O solute at the bcc Mo Σ13 (431)[-111] STGB, number of solute atoms per unit GB area = 0.99 nm⁻² / PBEsol (remark: the same calculation in r2SCAN missed its lab check) / lowest segregation energy E_seg,min with respect to the most stable solute site in bulk Mo (negative if bound): -2.21 eV